InMnO3 (space group P63/mmc), neutral In-on-Mn antisite, 30-atom cell; DFT (r2SCAN) (remark: not the ground state); DOS near EF (about ±0.4 eV): 0.073 states/eV per atom; spin polarisation in the vicinity of the Fermi level: 92.51 %; net μ_spin per cell: 20 μB; largest atomic spin magnetic moment: 3.227 μB
cubic antiperovskite PbCa3O; r2SCAN0; calculated band gap: 1.16 eV